* RhCu₂ (P-3m1): HISS (remark: without LO-TO splitting) top zone-centre optical mode 237 cm⁻¹
* Ta2MoRh (P4/mmm): vdW-DF-cx density of states within about 0.2 eV of the Fermi energy 0.694 states/eV per atom, mean magnitude of the group velocity on the Fermi surface 4.233 10⁵ m/s